Calculated properties

Crystal & Symmetry & Case & Method & ΔE_sub [eV] \\
\hline
NaBaAgSnSe4 & I-4 & Sr substituting for Na, 1 in 4 & PBEsol & -0.8 \\